Cs2PoF7 (C2/c)
functional: r²SCAN
minimum Po–F interatomic distance: 2.10 angstrom
minimum Cs–F interatomic distance: 2.96 angstrom

Cs3BiF7 (Cm)
functional: r²SCAN
minimum Bi–F interatomic distance: 2.17 angstrom
minimum Cs–F interatomic distance: 2.88 angstrom

La4SnP2 (Cmcm)
functional: r²SCAN+rVV10
minimum La–P interatomic distance: 2.89 angstrom
minimum La–Sn interatomic distance: 3.21 angstrom

Sr5Ge2Sb (I4/mcm)
functional: r²SCAN
Ge–Ge nearest-neighbor distance: 2.72 angstrom
minimum Sr–Ge interatomic distance: 3.26 angstrom
minimum Sr–Sb interatomic distance: 3.53 angstrom

Cr2FeNi (Cmm2)
functional: r²SCAN
minimum Fe–Ni interatomic distance: 2.41 angstrom
Cr–Cr nearest-neighbor distance: 2.49 angstrom
minimum Cr–Ni interatomic distance: 2.49 angstrom

Ba2Ir2SnSi (P4mm)
functional: r²SCAN+rVV10
minimum Ir–Si interatomic distance: 2.38 angstrom
minimum Ir–Sn interatomic distance: 2.64 angstrom
minimum Ba–Sn interatomic distance: 3.39 angstrom
minimum Ba–Si interatomic distance: 3.42 angstrom

Cu3TiO4 (C2/m)
functional: r²SCAN+U
minimum Cu–O interatomic distance: 1.82 angstrom

La2RuSi2 (C2/m)
functional: r²SCAN
minimum Ru–Si interatomic distance: 2.38 angstrom
minimum La–Si interatomic distance: 3.00 angstrom

CaIn2PaTe4 (P2/m)
functional: r²SCAN+rVV10
minimum Pa–Te interatomic distance: 3.06 angstrom
minimum Ca–Te interatomic distance: 3.18 angstrom
minimum In–Te interatomic distance: 3.33 angstrom

YMn3Ni2 (Amm2)
functional: r²SCAN
minimum Mn–Ni interatomic distance: 2.52 angstrom
minimum Y–Ni interatomic distance: 2.90 angstrom

PuNF (P4/nmm)
functional: r²SCAN
minimum Pu–N interatomic distance: 2.26 angstrom
minimum Pu–F interatomic distance: 2.57 angstrom

Ti2CoAl (I4/mmm)
functional: r²SCAN
minimum Co–Al interatomic distance: 2.51 angstrom
minimum Ti–Co interatomic distance: 2.52 angstrom
Ti–Ti nearest-neighbor distance: 2.86 angstrom